Simulation summary

BaAgAu2Ga in I-4m2 was studied in DFT-LDA, where its volume equals 22.3 Å³ per atom.

Within PET-OMat-S (machine-learned potential), monoclinic Ag₂Sr₂S₂Se in C2/m is found to have a formation energy of -1.22 eV per atom.

Within OFR2, tetragonal AgZr₂As₄ in P4̄m2 is found to have a volume of 19.5 Å³ per atom.

Within SevenNet-0+D3(BJ) (machine-learned potential), rhombohedral MgBaS₂O₈ in R3̄ is found to have a formation energy of -2.24 eV per atom.

Within rVV10, orthorhombic MoZrS₄ in Pmmn is found to have a volume of 20.4 Å³ per atom.

Within WC, tetragonal Au₄Nb in I4/m (under uniaxial strain of -1.6% in the [001] direction) is found to have a density of states within about 0.2 eV of the Fermi level of 0.970 states/eV per atom.

Within PBEsol+DMFT, BaMnAs in P4/nmm (on the lattice of BaMnP) is found to have a largest lasting moment of a d shell in the paramagnet of 2.211 μB and a largest instantaneous moment of a d shell of 2.775 μB.

rhombohedral TaLaCa₂O₆ in R3̄ (external pressure of 20 GPa) was studied in r2SCAN meta-GGA, where its lattice constant a equals 5.766 Å, its lattice constant c equals 13.34 Å, its density equals 6.433 g/cm³, its mean distance to the nearest neighbour equals 2.038 Å, its shortest distance from Ca to its first shell of neighbours equals 2.199 Å and its longest distance from Ca to its first shell of neighbours equals 2.506 Å.

MoZnAl2 in I4/mmm was studied in DFT (PBEsol) (remark: doubtful), where its Drude plasma energy (along c) equals 2.222 eV.

NbRu in Pmmn was studied in DFT (PBEsol), where its density of states within about 0.4 eV of the Fermi level equals 1.208 states/eV per atom, its Drude plasma energy (mean over directions) equals 6.234 eV and its resistivity times mean free path, ρλ (mean over directions) equals 5.776 10⁻¹⁶ Ω m².

Within DFT (PBEsol), trigonal Zn₂Cd₂LaBa in P3̄m1 is found to have a formation energy of -0.29 eV per atom.

Within HSE06 hybrid DFT, Pd5Al in P4/mmm is found to have a formation energy of -0.49 eV per atom.

Within DFT-LDA, hexagonal SrLiP in P6̄m2 (-1.2% isotropic strain within the (112̄0) plane) (remark: without LO-TO splitting) is found to have a highest zone-center phonon frequency of 462 cm⁻¹.

Within HSE06 hybrid DFT, tetragonal AgNi₅ in P4/mmm (cell parameters taken from Pd₅Ag) is found to have a computed band gap of 0.00 eV.

Within optB86b-vdW, monoclinic ordered PbGe₀.₅Si₀.₅Se₄ in C2/m is found to have a density of states within about 0.4 eV of the Fermi level of 0.323 states/eV per atom.

tetragonal ScLaP in I4/mmm was studied in DFT (PBEsol), where its density of states within about 0.2 eV of the Fermi level equals 1.335 states/eV per atom, its shear modulus (Hill average) equals 30.33 GPa, its Young's modulus (Hill average) equals 80.16 GPa, its elastic constant C11 equals 113.9 GPa, its elastic constant C12 equals 49.80 GPa and its elastic constant C13 equals 55.99 GPa.

Within vdW-DF, orthorhombic W₆B₃C in Amm2 is found to have a density of states within about 0.2 eV of the Fermi level of 0.534 states/eV per atom.

tetragonal Li₂Ni₃Ti in P4/mmm was studied in DFT (PBEsol) (remark: without LO-TO splitting), where its highest zone-center phonon frequency equals 533 cm⁻¹.

Within DFT-LDA, ScSbO4 in P21/c (remark: doubtful: it includes the strain energy of another functional's geometry) is found to have a formation energy of -2.73 eV per atom.

rhombohedral SnBi₂PbO₆ in R3 was studied in r2SCAN meta-GGA, where its density equals 8.868 g/cm³, its mean distance to the nearest neighbour equals 2.172 Å, its lattice constant a equals 6.036 Å, its lattice constant c equals 14.95 Å and its mean distance from the Sn site to its 3 nearest neighbours equals 2.064 Å.

Within LDA (VWN), monoclinic Ca₄TeSBr₂ in P2/m is found to have a density of states within about 0.4 eV of the Fermi level of 0.500 states/eV per atom.

cubic Y₃MgN in Pm3̄m (+3% biaxial strain parallel to (001), zero out-of-plane strain) was studied in SCAN (remark: doubtful: the average over energy may be far from the value at the Fermi level itself, and can even change the other way), where its density of states within about 0.2 eV of the Fermi level equals 0.910 states/eV per atom.

rhombohedral NiCdC₂O₆ in R3̄ (-1% isotropic strain within the (0001) plane) was studied in r2SCAN+rVV10, where its largest spin moment on one atom equals 1.707 μB, its energy relative to the unstrained cell equals 1.555 meV/atom and its mean in-plane stress, positive in tension equals -2.495 GPa.

hexagonal Cu₅Si in P6̄2m (under uniaxial strain of -1% in the [112̄0] direction) was studied in PET-MAD-S 1.6 (machine-learned potential), where its energy relative to the unstrained cell equals 0.613 meV/atom and its uniaxial stress, positive in tension equals -1.634 GPa.

cubic AlFe₃ in Fm3̄m (+3.6% isotropic strain within the (111) plane) was studied in PBEsol+DMFT, where its largest lasting moment of a d shell in the paramagnet equals 2.356 μB and its largest instantaneous moment of a d shell equals 2.640 μB.

monoclinic RhNb in P2₁/m was studied in SCAN+rVV10 (remark: doubtful: it includes the strain energy of another functional's geometry), where its formation energy equals -0.51 eV per atom.

HfAgPtZn in I-4m2 (on the lattice of HfRhPtZn) was studied in DFT (PBEsol), where its resistivity times mean free path, ρλ (in the basal plane) equals 11.62 10⁻¹⁶ Ω m² and its resistivity times mean free path, ρλ (along c) equals 22.70 10⁻¹⁶ Ω m².

monoclinic TiRbKF₄Cl₂ in Cm was studied in r2SCAN meta-GGA, where its formation energy equals -3.03 eV per atom.

trigonal AcF₂I in P3̄m1 (under uniaxial strain of -0.8% in the [11̄00] direction) was studied in HSE06+D3(BJ), where its volume equals 23.2 Å³ per atom.

Within PBEsol+DMFT, orthorhombic NiCo₄ in Immm (+2.4% biaxial strain parallel to (100), zero out-of-plane strain) is found to have a largest lasting moment of a d shell in the paramagnet of 1.075 μB, a largest instantaneous moment of a d shell of 1.707 μB and a mass enhancement of the quasiparticles of 2.763.

Within HISS, SnPbGe2 in Pmc21 is found to have a volume of 29.4 Å³ per atom.

monoclinic ScNa₂SbSe₄ in P2/m was studied in MACE-MPA-0 (machine-learned potential) (remark: without LO-TO splitting), where its highest zone-center phonon frequency equals 229 cm⁻¹.